Computed values

formula & symmetry & case & method & result \\
\hline
orthorhombic Rb$_2$K$_2$SeS & Pmn2$_1$, orthorhombic & - & DFT-r2SCAN & distance from K to its farthest first-shell neighbor 3.313 Å \\
K2PtS2 & Cmc21 & at 2 GPa & DFT-r2SCAN & distance from K to its farthest first-shell neighbor 4.120 Å; volumetric strain -4.686 % \\